First-principles data

GGA-PBEsol run on Fe2Co2Ni (R3m), +1.5% uniaxial strain along [11-20], other dimensions held finished: mean distance to the nearest neighbour = 2.452 Å, shortest distance from Ni to its first shell of neighbours = 2.473 Å, longest distance from Ni to its first shell of neighbours = 2.502 Å
GGA-PBE run on GeO4V (Cmmm) finished: magnetic moment = 0.16 μB per atom
optB88-vdW run on NbCl5 (I4/m) finished: electron effective mass = 1.32 electron masses
PET-OMat-S (machine-learned potential) run on AsNb (I41md) finished: shear modulus (Hill average) = 86.38 GPa, Young's modulus (Hill average) = 219.8 GPa, elastic constant C11 = 258.2 GPa, elastic constant C12 = 153.2 GPa, elastic constant C13 = 108.1 GPa, elastic constant C33 = 213.0 GPa